Calculated properties

r2SCAN gives Mg on Zn's site next to N on O's site in InGaZnO4 (space group P2/m) (an ordered alloy) (remark: Mg_Zn–N_O(+5) has rearranged away from the named sites; Mg_Zn–N_O(+5) may not be converged; N_O(+5) may not be converged) a binding energy E$_{b}$ (positive = bound) for Mg$_\text{Zn}$[0] + N$_\text{O}$[5+] ⇌ (Mg$_\text{Zn}$-N$_\text{O}$)[5+] of -0.79 eV.
r2SCAN gives the Vac$_\text{Sn}$–K$_\text{Sn}$ center in romarchite (SnO) a binding energy E$_{b}$ (positive = bound) for K$_\text{Sn}$[-] + Vac$_\text{Sn}$[2-] ⇌ (K$_\text{Sn}$-Vac$_\text{Sn}$)[3-] of -0.14 eV.
r2SCAN gives Ba on Hf's site next to N on O's site in monoclinic HfO2 (space group P21/c) a binding energy E$_{b}$ (positive = bound) for Ba$_\text{Hf}$[2-] + N$_\text{O}$[+] ⇌ (Ba$_\text{Hf}$-N$_\text{O}$)[-] of 2.16 eV and a binding energy E$_{b}$ (positive = bound) for Ba$_\text{Hf}$[2-] + N$_\text{O}$[-] ⇌ (Ba$_\text{Hf}$-N$_\text{O}$)[3-] of -0.84 eV.
HSE06 gives the Mg$_\text{Si}$–Hf$_\text{Si}$ center in beta-Si$_{3}$N$_{4}$ (remark: the host may rearrange around Hf_Si–Mg_Si(+1)) a binding energy E$_{b}$ (positive = bound) for Hf$_\text{Si}$[0] + Mg$_\text{Si}$[0] + h⁺ ⇌ (Hf$_\text{Si}$-Mg$_\text{Si}$)[+] of 0.68 eV.
r2SCAN gives the Si$_\text{Ga}$–N$_\text{O}$ center in monoclinic Ga$_{2}$O$_{3}$ a binding energy E$_{b}$ (positive = bound) for N$_\text{O}$[+] + Si$_\text{Ga}$[+] ⇌ (N$_\text{O}$-Si$_\text{Ga}$)[2+] of -0.75 eV, a binding energy E$_{b}$ (positive = bound) for N$_\text{O}$[0] + Si$_\text{Ga}$[+] ⇌ (N$_\text{O}$-Si$_\text{Ga}$)[+] of -0.08 eV and a binding energy E$_{b}$ (positive = bound) for N$_\text{O}$[-] + Si$_\text{Ga}$[+] ⇌ (N$_\text{O}$-Si$_\text{Ga}$)[0] of 0.49 eV.
HSE06 predicts that the C$_\text{N}$–C$_\text{N}$ center in wurtzite GaN has a binding energy E$_{b}$ (positive = bound) for E$_{F}$ at midgap of -0.38 eV, a binding energy E$_{b}$ (positive = bound) for E$_{F}$ at the CBM of -0.47 eV and a binding energy E$_{b}$ (positive = bound) for neutral defects of 0.45 eV.
r2SCAN gives the Si$_\text{Al}$–N$_\text{O}$ center in rhombohedral perovskite LaAlO$_{3}$ (remark: N_O–Si_Al(+5) may not be converged) a binding energy E$_{b}$ (positive = bound) for N$_\text{O}$[4+] + Si$_\text{Al}$[+] ⇌ (N$_\text{O}$-Si$_\text{Al}$)[5+] of -0.52 eV.
r2SCAN gives F on O's site next to interstitial H in wurtzite BeO (space group P63mc) a binding energy E$_{b}$ (positive = bound) for F$_\text{O}$[+] + H$_\text{i}$[+] ⇌ (F$_\text{O}$-H$_\text{i}$)[2+] of -0.72 eV, a binding energy E$_{b}$ (positive = bound) for F$_\text{O}$[+] + H$_\text{i}$[-] ⇌ (F$_\text{O}$-H$_\text{i}$)[0] of 1.61 eV and a binding energy E$_{b}$ (positive = bound) for F$_\text{O}$[-] + H$_\text{i}$[-] ⇌ (F$_\text{O}$-H$_\text{i}$)[2-] of 0.18 eV.
r2SCAN predicts that the P$_\text{Ge}$–B$_\text{Ge}$ center in zinc blende Si$_{0.5}$Ge$_{0.5}$ (space group F$\bar{4}$3m, No. 216) (alloy in an ordered configuration) has a binding energy E$_{b}$ (positive = bound) for B$_\text{Ge}$[-] + P$_\text{Ge}$[+] ⇌ (B$_\text{Ge}$-P$_\text{Ge}$)[0] of 0.26 eV.
PBE0 predicts that the Vac$_\text{Ge}$–F$_\text{O}$ center in α-quartz GeO$_{2}$ (remark: F_O–v_Ge(-3) may not be converged; F_O–v_Ge can rearrange into a lower defect; v_Ge can rearrange into a lower defect) has a binding energy E$_{b}$ (positive = bound) for F$_\text{O}$[-] + Vac$_\text{Ge}$[2-] ⇌ (F$_\text{O}$-Vac$_\text{Ge}$)[3-] of 3.81 eV.
PBE0 gives the Ta$_\text{Hf}$–Ga$_\text{Hf}$ center in ordered Hf$_{0.5}$Zr$_{0.5}$O$_{2}$ (space group Pc, No. 7) (alloy in an ordered configuration) a binding energy E$_{b}$ (positive = bound) for Ga$_\text{Hf}$[0] + Ta$_\text{Hf}$[+] ⇌ (Ga$_\text{Hf}$-Ta$_\text{Hf}$)[+] of 0.21 eV, a binding energy E$_{b}$ (positive = bound) for Ga$_\text{Hf}$[-] + Ta$_\text{Hf}$[+] ⇌ (Ga$_\text{Hf}$-Ta$_\text{Hf}$)[0] of 0.35 eV, a binding energy E$_{b}$ (positive = bound) for Ga$_\text{Hf}$[-] + Ta$_\text{Hf}$[0] ⇌ (Ga$_\text{Hf}$-Ta$_\text{Hf}$)[-] of 0.07 eV and a binding energy E$_{b}$ (positive = bound) for Ga$_\text{Hf}$[-] + Ta$_\text{Hf}$[-] ⇌ (Ga$_\text{Hf}$-Ta$_\text{Hf}$)[2-] of 0.04 eV.
PBE0 gives the Mg$_\text{Al}$–C$_\text{Al}$ center in α-Al$_{2}$O$_{3}$ (space group R$\bar{3}$c, No. 167) (remark: C_Al–Mg_Al(-4) has rearranged away from the named sites; the host may rearrange around C_Al–Mg_Al(-4); C_Al–Mg_Al(-4) may not be converged; the host may rearrange around C_Al(-3)) a binding energy E$_{b}$ (positive = bound) for C$_\text{Al}$[3-] + Mg$_\text{Al}$[-] ⇌ (C$_\text{Al}$-Mg$_\text{Al}$)[4-] of -0.78 eV.
HSE06 predicts that the Vac$_\text{C}$–Cl$_\text{C}$ center in 4H-SiC (space group P6$_{3}$mc, No. 186) (remark: Cl_C–v_C(-1) has rearranged away from the named sites) has a binding energy E$_{b}$ (positive = bound) for E$_{F}$ at the CBM of 2.17 eV.
HSE06 predicts that O on N's site next to O on N's site in BN (space group F-43m) has a binding energy E$_{b}$ (positive = bound) for O$_\text{N}$[+] + O$_\text{N}$[+] ⇌ (O$_\text{N}$-O$_\text{N}$)[2+] of -0.75 eV and a binding energy E$_{b}$ (positive = bound) for O$_\text{N}$[-] + O$_\text{N}$[+] ⇌ (O$_\text{N}$-O$_\text{N}$)[0] of 2.05 eV.
HSE06 gives the Hf$_\text{Zr}$–Cl$_\text{O}$ center in monoclinic ZrO$_{2}$ (space group P2$_{1}$/c, No. 14) a binding energy E$_{b}$ (positive = bound) for Cl$_\text{O}$[+] + Hf$_\text{Zr}$[0] ⇌ (Cl$_\text{O}$-Hf$_\text{Zr}$)[+] of 0.00 eV, a binding energy E$_{b}$ (positive = bound) for Cl$_\text{O}$[0] + Hf$_\text{Zr}$[0] ⇌ (Cl$_\text{O}$-Hf$_\text{Zr}$)[0] of 0.00 eV and a binding energy E$_{b}$ (positive = bound) for Cl$_\text{O}$[-] + Hf$_\text{Zr}$[0] ⇌ (Cl$_\text{O}$-Hf$_\text{Zr}$)[-] of 0.00 eV.
HSE06 predicts that S on O's site next to interstitial O in alpha-quartz SiO2 (space group P3221) (remark: S_O–O_i(+2) has rearranged away from the named sites; the host may rearrange around S_O–O_i(+2); S_O(+2) may not be converged; the host may rearrange around S_O(+2)) has a binding energy E$_{b}$ (positive = bound) for E$_{F}$ at the VBM of 3.28 eV.
HSE06 gives Ga on Sn's site next to Zn on Sn's site in rutile SnO2 (space group P42/mnm) (remark: the host may rearrange around Ga_Sn–Zn_Sn(0); the host may rearrange around Zn_Sn(+2)) a binding energy E$_{b}$ (positive = bound) for E$_{F}$ at the VBM of 0.53 eV.
r2SCAN gives the Vac$_\text{In}$–S$_\text{P}$ center in zinc blende InP (space group F$\bar{4}$3m, No. 216) (remark: S_P–v_In can rearrange into a lower defect; v_In can rearrange into a lower defect) a binding energy E$_{b}$ (positive = bound) for S$_\text{P}$[+] + Vac$_\text{In}$[-] ⇌ (S$_\text{P}$-Vac$_\text{In}$)[0] of 0.90 eV, a binding energy E$_{b}$ (positive = bound) for S$_\text{P}$[+] + Vac$_\text{In}$[2-] ⇌ (S$_\text{P}$-Vac$_\text{In}$)[-] of 1.13 eV and a binding energy E$_{b}$ (positive = bound) for S$_\text{P}$[+] + Vac$_\text{In}$[3-] ⇌ (S$_\text{P}$-Vac$_\text{In}$)[2-] of 1.35 eV.
PBE0 gives Zr on Y's site next to Zr on Y's site in cubic Y2O3 (space group Ia-3) a binding energy E$_{b}$ (positive = bound) for Zr$_\text{Y}$[+] + Zr$_\text{Y}$[+] ⇌ (Zr$_\text{Y}$-Zr$_\text{Y}$)[2+] of -0.31 eV, a binding energy E$_{b}$ (positive = bound) for Zr$_\text{Y}$[0] + Zr$_\text{Y}$[0] ⇌ (Zr$_\text{Y}$-Zr$_\text{Y}$)[0] of 0.29 eV, a binding energy E$_{b}$ (positive = bound) for Zr$_\text{Y}$[-] + Zr$_\text{Y}$[0] ⇌ (Zr$_\text{Y}$-Zr$_\text{Y}$)[-] of 0.18 eV and a binding energy E$_{b}$ (positive = bound) for Zr$_\text{Y}$[-] + Zr$_\text{Y}$[-] ⇌ (Zr$_\text{Y}$-Zr$_\text{Y}$)[2-] of -0.08 eV.
HSE06 predicts that the Al$_\text{Si}$–Al$_\text{Si}$ center in HfSiO$_{4}$ (space group I4$_{1}$/amd, No. 141) has a binding energy E$_{b}$ (positive = bound) for Al$_\text{Si}$[0] + Al$_\text{Si}$[0] ⇌ (Al$_\text{Si}$-Al$_\text{Si}$)[0] of 0.85 eV and a binding energy E$_{b}$ (positive = bound) for Al$_\text{Si}$[-] + Al$_\text{Si}$[-] ⇌ (Al$_\text{Si}$-Al$_\text{Si}$)[2-] of -0.25 eV.
r2SCAN predicts that N on C's site next to Sn on C's site in C (space group Fd-3m) has a binding energy E$_{b}$ (positive = bound) for N$_\text{C}$[+] + Sn$_\text{C}$[0] ⇌ (N$_\text{C}$-Sn$_\text{C}$)[+] of 1.58 eV, a binding energy E$_{b}$ (positive = bound) for N$_\text{C}$[0] + Sn$_\text{C}$[0] ⇌ (N$_\text{C}$-Sn$_\text{C}$)[0] of 1.54 eV and a binding energy E$_{b}$ (positive = bound) for N$_\text{C}$[-] + Sn$_\text{C}$[0] ⇌ (N$_\text{C}$-Sn$_\text{C}$)[-] of 2.29 eV.
HSE06 predicts that N on O's site next to Ti on In's site in bixbyite In2O3 (space group Ia-3) (remark: N_O–Ti_In(+5) may not be converged) has a binding energy E$_{b}$ (positive = bound) for N$_\text{O}$[4+] + Ti$_\text{In}$[+] ⇌ (N$_\text{O}$-Ti$_\text{In}$)[5+] of -1.15 eV.
HSE06 gives O on N's site next to a vacancy of N in wurtzite AlN (space group P63mc) a binding energy E$_{b}$ (positive = bound) for E$_{F}$ at midgap of -0.53 eV, a binding energy E$_{b}$ (positive = bound) for E$_{F}$ at the CBM of 1.30 eV and a binding energy E$_{b}$ (positive = bound) for neutral defects of 1.62 eV.
r2SCAN gives the In$_\text{Si}$–As$_\text{Si}$ center in diamond cubic Si (space group Fd$\bar{3}$m, No. 227) a binding energy E$_{b}$ (positive = bound) for As$_\text{Si}$[+] + In$_\text{Si}$[-] ⇌ (As$_\text{Si}$-In$_\text{Si}$)[0] of 0.80 eV.
HSE06 predicts that N on O's site next to interstitial H in Cu2O (space group Pn-3m) (remark: the host may rearrange around H_i(-1)) has a binding energy E$_{b}$ (positive = bound) for E$_{F}$ at the CBM of 0.08 eV.
HSE06 gives the Vac$_\text{Sc}$–Mg$_\text{Sc}$ center in cubic Sc$_{2}$O$_{3}$ (remark: the host may rearrange around v_Sc(+1)) a binding energy E$_{b}$ (positive = bound) for Mg$_\text{Sc}$[-] + Vac$_\text{Sc}$[+] ⇌ (Mg$_\text{Sc}$-Vac$_\text{Sc}$)[0] of 0.82 eV.
HSE06 predicts that the Na$_\text{Zn}$–Na$_\text{Zn}$ center in sphalerite (ZnS) has a binding energy E$_{b}$ (positive = bound) for E$_{F}$ at the VBM of 1.58 eV, a binding energy E$_{b}$ (positive = bound) for E$_{F}$ at midgap of -0.50 eV, a binding energy E$_{b}$ (positive = bound) for E$_{F}$ at the CBM of -0.50 eV and a binding energy E$_{b}$ (positive = bound) for neutral defects of 1.58 eV.
r2SCAN predicts that the Vac$_\text{Si}$–O$_\text{N}$ center in sinoite (Si$_{2}$N$_{2}$O) (remark: O_N–v_Si(-3) may not be converged; O_N–v_Si can rearrange into a lower defect; v_Si(-4) may not be converged; v_Si can rearrange into a lower defect) has a binding energy E$_{b}$ (positive = bound) for O$_\text{N}$[+] + Vac$_\text{Si}$[4-] ⇌ (O$_\text{N}$-Vac$_\text{Si}$)[3-] of 5.47 eV.
HSE06 gives As on Ge's site next to interstitial F in diamond-cubic Ge (space group Fd-3m) a binding energy E$_{b}$ (positive = bound) for As$_\text{Ge}$[+] + F$_\text{i}$[-] ⇌ (As$_\text{Ge}$-F$_\text{i}$)[0] of 0.46 eV.
HSE06 predicts that F on O's site next to In on Zn's site in wurtzite ZnO (space group P63mc) has a binding energy E$_{b}$ (positive = bound) for F$_\text{O}$[+] + In$_\text{Zn}$[+] ⇌ (F$_\text{O}$-In$_\text{Zn}$)[2+] of -0.77 eV and a binding energy E$_{b}$ (positive = bound) for F$_\text{O}$[+] + In$_\text{Zn}$[+] + 2 e⁻ ⇌ (F$_\text{O}$-In$_\text{Zn}$)[0] of -0.56 eV.